Crystal & Symmetry & Case & Functional & Theoretical electronic band gap [eV] & experimental value \\
\hline
tetragonal PbZrSe$_3$ & No. 99 & - & HSE06@PBE & 1.66 & - \\
3R-WS2 & R3m & - & MS2 & 0.99 & optical gap 2.07 eV (3R) \\
Ti2NbGe6 & C222 & -2% biaxial strain in the (010) plane & DFT-PBE & 0.00 & - \\
Cu2AuIn & F-43m & at 16 GPa & DFT-PBEsol & 0.00 & - \\